When GdPd4In in F-43m is calculated with DFT (PBEsol), the average volume per atom is 18 Å^3/atom.

When MgFeIr2 in Fm-3m is calculated with SevenNet-0 (machine-learned potential), the average volume per atom is 14 Å^3/atom.

When WPt2Cu in P4/mmm is calculated with PET-MAD-S 1.6 (machine-learned potential), the average volume per atom is 14 Å^3/atom.

When BaSrRh6Zn4 in P6/mmm is calculated with BEEF-vdW, the average volume per atom is 19 Å^3/atom.